DFT results

The ligand transfer F* + SiCl4 → Cl* + SiFCl3, which hands Cl to a top Li atom (originally bonded to 5 F) on (100) LiF surface (1.18 nm² supercell) was studied in rev-vdW-DF2//r2SCAN+rVV10 (remark: r2SCAN+rVV10 missed its lab check on barriers; a higher saddle may lie on the way; a lower path may exist; the saddle covers only a later part of the step), where its E(TS) − E(adsorbed state) equals 0.99 eV, its transition-state energy vs. reactants at infinite separation equals 0.69 eV and its overall barrier including desorption (largest rise from any state to a later one) equals 0.99 eV. A Zn atom (bonded to 4 O; 2.36 Å from the defect) at two interstitial H from a split H2 (charge 0; as one H on metal and a hydroxyl; the metals nearest to either H are Zn at 1.6 Å, Zn at 2.4 Å, Zn at 2.4 Å, Zn at 2.5 Å and In at 2.6 Å) in amorphous In-Zn oxide (In:Zn = 1:2) was studied in r²SCAN (remark: not checked against measurements; a learned potential made the glass; with the core hole its sign may differ), where its initial-state zinc 1s core-electron binding energy minus its mean value in the film without defects equals -0.11 eV and its Zn 1s BE shift (initial state only, same atom, defective minus pristine) equals 0.04 eV. Within r2SCAN+rVV10, t-Hf₀.₅Zr₀.₅O₂:Sr (P42/nmc) with 3.12% Sr on the cation sublattice and 1.56% charge-compensating V_O on the O sublattice (epitaxially strained to the (111) plane of the polar phase at -1% biaxial strain, in its own lowest-energy orientation, single Zr₁₆Hf₁₅SrO₆₃ SQS) (remark: this method missed its lab check; the tetragonal cell is distorted, and is tetragonal only on average) is found to have a total energy relative to the ferroelectric orthorhombic (Pca2_1) film of 29.6 meV per formula unit. A Zn atom (bonded to 4 O; 3.95 Å from the defect) at interstitial H (charge +1; as a hydroxyl; nearest metals Zn at 2.4 Å, Ga at 2.5 Å, Zn at 2.6 Å, Zn at 2.6 Å and Zn at 2.8 Å) in gallium zinc oxide (amorphous, 1 Ga per 5 Zn) was studied in r²SCAN (remark: not checked against measurements; a learned potential made the glass; includes a lasting rearrangement of the glass; without the cell's charged background, about 0.2 eV higher per unit of positive charge; with the core hole its sign may differ), where its initial-state zinc 1s core-electron binding energy minus its mean value in the film without defects equals -0.08 eV and its Zn 1s BE shift (initial state only, same atom, defective minus pristine) equals -0.06 eV. Ti on Ta's site in Ta2AlC (P63/mmc) was studied in optB86b-vdW on r2SCAN geometries (remark: not checked against measurements), where its heat of solution of titanium (references: bulk Ti and bulk Ta) equals -0.70 eV. The point defect Ru_Ti in tetragonal STO (charge +2, spin 1, about C1 symmetry, nucleus: Ru with 6 O at 1.86 to 1.97 Å, part of the defect and with the most spin) was studied in DD-PBE0 on HSE06 geometries (remark: transition-metal guests' couplings missed their lab check; some of the distortion may be the host's own; the orbital term is left out, and may be large), where its A_iso(¹⁰¹Ru) equals 64.4 MHz and its b(¹⁰¹Ru) [A∥ = a + 2b] equals -15.0 MHz. Within r²SCAN, Al substituting for Cu at the Σ5 (310)[001] symmetric tilt grain boundary in θ-CuAl2 (1.1 at/nm² of solute) (remark: may include another fault beside the boundary; the solute's site lies off the boundary plane) is found to have a closest Al-Cu approach of 2.32 Å, a minimum Al-Al distance of 2.56 Å, a QTAIM (Bader) atomic charge of the Al solute of 0.64 e and a grain boundary expansion relative to the clean boundary, measured along the boundary normal of 0.05 Å. An In atom (bonded to 4 O and 1 H; to 4 O without the defect; 1.87 Å from the defect) at an O vacancy holding one H (charge -1; as H on metal; the missing O was bonded to 2 In and 1 Zn; nearest metals In at 1.7 Å, Zn at 1.8 Å, In at 2.6 Å, Zn at 2.8 Å and In at 3.0 Å) in indium zinc oxide (amorphous, 1 In per 5 Zn) was studied in r²SCAN (remark: such values missed their lab check, which had only other elements; a learned potential made the glass; it may ionize in a larger cell; metals trap two of the electrons, and in HSE06 such forms are almost never as stable as charge +1), where its C_Q (e²qQ/h) of ¹¹⁵In equals 185 MHz and its asymmetry ηQ of the quadrupole coupling tensor equals 0.23. Ga on Al's site next to La on Al's site in alpha-Al2O3 (R-3c) (in its lowest form at each charge) was studied in r²SCAN (remark: the supercell may bias an open shell's anisotropy; not checked against measurements), where its biaxial strain coefficient of the formation energy ((001) plane, tensile strain positive) in charge state +1, Fermi energy at the valence-band maximum equals -573 meV/%, its rate of change of the formation energy with uniaxial-stress tensile strain along [100], q = +1, Fermi energy at the valence band edge, lowest value over orientations equals -219 meV/% and its max. dE_f/dε over orientations (uniaxial stress ∥ [100], tensile ε > 0, q = +1, EF = E_VBM) equals -183 meV/%. Within r2SCAN on HSE06 geometries, Os on Zr's site in monoclinic ZrO2 (P21/c) (charge 0, spin 1, about C1 symmetry, nucleus: O with 1 Os at 1.92 Å and 2 Zr at 2.08 to 2.22 Å, 1.92 Å from the atom with the most spin) is found to have a ¹⁷O nuclear quadrupole coupling e²Qq/h of -3.44 MHz and an integrated spin magnetization in the atom's Voronoi volume of 0.166 electrons. Within HSE06 on r2SCAN geometries, an In atom (bonded to 6 O at 2.11 to 2.40 Å) in indium zinc oxide (amorphous, 2 In per 1 Zn) (quenched structure 7, no defects) (remark: such values missed their lab check, which had only other elements; a learned potential made the glass) is found to have a C_Q (e²qQ/h) of ¹¹⁵In of -150 MHz. Within HSE06+D3(BJ)//r2SCAN+rVV10, a single Fe adatom on bare Ge(100), with buckled dimers (p(2×2)) (including any reaction with the surface) (remark: the same calculation in r2SCAN+rVV10 missed its lab check; may include a change of the surface itself; an atom lies within the surface; it reacts with the surface, and a lower structure may well be missing) is found to have an Eb = E_slab + E_atom − E_slab+atom of 3.16 eV. the reaction CH3CH2OH* → CH2CH2OH* + H* on Ru(0001) precovered with 9.8 CO per nm² (1.02 nm² cell) was studied in harmonic transition-state theory on rev-vdW-DF2 (remark: this method missed its lab check on clean surfaces' barriers), where its lg(k_fwd/s⁻¹) at 200 °C equals 2.3, its lg(k_fwd/s⁻¹) at 300 °C equals 4.0, its lg(k_fwd/s⁻¹) at 400 °C equals 5.3 and its log10(k_rev/s⁻¹) at 300 °C, per site at unit coverages equals 3.8. N substituting for O near the a-SiO₂/a-InGaZnO₄ interface (3.0 Å from interface 1 in a-InGaZnO₄, coordinated by 1 Ga, 1 In and 2 Zn) was studied in TASK (remark: one site in one model; a metastable level in HSE06; includes a wider rearrangement of the stack; not converged with the cell's size; its depth differs with its charge; the same calculation in HSE06 missed its lab check), where its defect level (+1/0) above EV of a-InGaZnO₄ equals 1.26 eV. Li-Ta co-doped wurtzite AlN with 12.5% Li and 12.5% Ta on the cation sites (stress-free, single Al₃₆Li₆Ta₆N₄₈ special quasirandom structure, collective polarization reversal through the hexagonal-BN-like intermediate) was studied in r2SCAN+rVV10, where its cell volume per cation at the saddle point equals 20.54 Å³, its (c/a)_TS equals 1.269 and its theoretical E_gap (at the transition state) equals 0.6 eV. Vacancy-assisted Cr migration in Ti₂AlC (P6₃/mmc) (on the Al sublattice, in a pair with one Al vacancy) was studied in PBEsol on r2SCAN geometries (remark: not checked against measurements; activation energies built on it missed their lab check), where its activation energy for migration within the (001) plane equals 0.83 eV and its highest transition-state energy among the impurity hops, referenced to the ground-state impurity–vacancy complex equals 0.58 eV.